Computed values

PBEsol predicts that a Cu atom occupying a Pd lattice site (Cu$_{Pd}$) in ThCr2Si2-type As$_2$LaPd$_2$ (sublattice concentration 1/10) has a DOS within ~0.4 eV of E$_F$ of 0.349 states/eV per atom.